Calculated properties

DD-r2SCANH with spin-orbit coupling run on TlInTeSe (Cm) finished: calculated Eg = 1.9 eV
DFT-r2SCAN run on tetragonal RbAgO (rubidium silver oxide) (I4/mmm, tetragonal) finished: calculated Eg = 1.9 eV
DFT-HSE06 run on triclinic TiP2Se3S3 (P-1, triclinic) finished: calculated Eg = 2.0 eV
r2SCAN+U run on orthorhombic NiFe3O5F (Pna2_1, orthorhombic) finished: calculated Eg = 2.2 eV
r2SCANh run on KAc3SnS7 (P63) finished: calculated Eg = 3.3 eV
DFT-HSE06 run on ThMn2Si2 (I4/mmm) finished: calculated Eg = 0.0 eV
DFT-PBE run on cubic Nb4Os7Si6 (niobium osmium silicide) (Im-3m, cubic) finished: calculated Eg = 0.0 eV
DFT-HSE06 run on RaGeF4 (Aem2) finished: calculated Eg = 5.6 eV
evGW0 run on cubic Li3VS4 (lithium vanadium sulfide) (P-43m, cubic) finished: calculated Eg = 4.5 eV
DFT-r2SCAN run on Y6CoInSi (Immm) finished: calculated Eg = 0.0 eV
DFT-r2SCAN run on tetragonal intermetallic Mn3Pd4Pb (P4/mmm, tetragonal) finished: calculated Eg = 0.0 eV
DFT-PBE run on monoclinic Sr2Zn2As3 (strontium zinc arsenide) (C2/m, monoclinic) finished: calculated Eg = 0.0 eV
r2SCAN0 run on tetragonal Fr2KYCl6 (francium potassium yttrium chloride) (I4/m, tetragonal) finished: calculated Eg = 7.5 eV
DFT-HSE06 run on orthorhombic PbHfS3 (lead hafnium sulfide) (Pnma, orthorhombic) finished: calculated Eg = 2.2 eV
r2SCAN+U+rVV10 run on CuFeCl4 (Cmcm) finished: calculated Eg = 0.1 eV
DFT-HSE06 run on tetragonal Cs2RbCdI5 (cesium rubidium cadmium iodide) (I4/mcm, tetragonal) finished: calculated Eg = 3.8 eV